Simulation summary

Q: What does r2SCAN give for monoclinic SrZn2F6 (C2/m)?
A: The average high-frequency dielectric constant is 2.150 and the n∞ (orientational average) is 1.466.

Task: estimate the r2SCAN result for monoclinic LaY2Tl3S3TeSe2 (Cm).
Answer: average high-frequency dielectric constant 7.031 and n∞ (orientational average) 2.651

Q: What does r2SCAN give for Co4P4Se3S (R3)?
A: The average high-frequency dielectric constant is 18.66 and the n∞ (orientational average) is 4.319.

Q: What does r2SCAN+D3(BJ)-ATM give for orthorhombic Ba2CaF6 (Immm)?
A: The average high-frequency dielectric constant is 2.274 and the n∞ (orientational average) is 1.508.

Task: estimate the PBEsol result for orthorhombic CsKAuP (Ama2) (remark: doubtful).
Answer: average high-frequency dielectric constant 7.289 and n∞ (orientational average) 2.700

Q: What does r2SCAN+D3(BJ) give for monoclinic Ca2Zn2SeS3 (C2)?
A: The average high-frequency dielectric constant is 5.133 and the n∞ (orientational average) is 2.265.

Task: estimate the r2SCAN result for Cd2InPN4 (Pmn21) (on the lattice of Mg2InPN4) (remark: doubtful).
Answer: average high-frequency dielectric constant 5.526 and n∞ (orientational average) 2.351

Task: estimate the PBEsol result for trigonal NaInSe2 (P-3m1) (remark: doubtful).
Answer: average high-frequency dielectric constant 7.702 and n∞ (orientational average) 2.775